Calculations on monoclinic C9H12O3S [#4] with r2SCAN+rVV10 yield an electron effective mass at 2° from [101] of 2.1 mₑ, a conduction-band effective mass along b of 2.2 mₑ and an electron effective mass at 21° from [10−1] of 3.6 mₑ.
With r2SCAN+rVV10 shifted to the HSE06 gap, we obtain for triclinic C18H20N2NiO4 [#2] a photon energy at which the direct absorption coefficient reaches 1 μm⁻¹ of 3.55 eV, a calculated onset energy in excess of the band gap Eg of 0.38 eV, a photon energy at which the direct absorption coefficient reaches 10 μm⁻¹ of 3.74 eV, a coefficient of direct absorption for 589 nm light of 0.00 per μm and an ideal solar conversion efficiency of a 0.5 micron thick PV cell without phonon-assisted absorption of 1.1 %.
Calculations on orthorhombic YZr2Zn2 [#63] with r2SCAN yield an average interband contribution to Im(ε) in the 800–2500 nm range of 36.
With r2SCAN+rVV10, we obtain for Pb4Po3I2 [C2/m] a 6s orbital population per Pb atom (occupied states) of 2.0, a centroid of the occupied Pb 6s PDOS (E_VBM = 0) of -7.87 eV, a 6p orbital population per Pb atom (occupied states) of 1.8, a 6p orbital population per Po atom (occupied states) of 4.3, a centroid of the occupied Po 6p PDOS (E_VBM = 0) of -1.87 eV and a 5p orbital population per I atom (occupied states) of 5.3.
With r2SCAN, we obtain for monoclinic Sr2Ru2As2N [#12] a 4d orbital population per Ru atom (occupied states) of 7.2, an occupied Ru 4d band center relative to the Fermi level of -3.10 eV, a 4s orbital population per As atom (occupied states) of 1.7, an occupied As 4s band center relative to the Fermi level of -11.79 eV, a 4p orbital population per As atom (occupied states) of 3.9 and an occupied As 4p band center relative to the Fermi level of -3.86 eV.
With r2SCAN+U, we obtain for monoclinic Mg5Ti13O30 [#8] an electron effective mass m* of 9.10 mₑ.
Calculations on orthorhombic PuRhHg [#63] with r2SCAN yield a product of resistivity and electron mean free path along the least favourable axis of 37.4 ×10⁻¹⁶ Ω m².
With HSE06, we obtain for tetragonal RbAuH2 [#140] a calculated electronic band gap of 2.16 eV.
Calculations on Y4PdS2 [Cmcm] with r2SCAN yield a density of states at the Fermi energy of 0.50 per eV per atom.
Calculations on Ag2BiZnF8 [P2/m] with r2SCAN yield an electron effective mass m* of 3.60 mₑ.
Calculations on monoclinic Na3NpV2S6 [#12] with r2SCAN yield an average partial charge on sodium by Bader partitioning of 0.86 e, an average partial charge on neptunium by Bader partitioning of 1.97 e, an average partial charge on vanadium by Bader partitioning of 1.47 e and an average partial charge on sulfur by Bader partitioning of -1.25 e.
Calculations on Ba3Sc2HfO9 [P-3m1] with r2SCAN yield a total magnetic moment per atom of 0.13 μB/atom.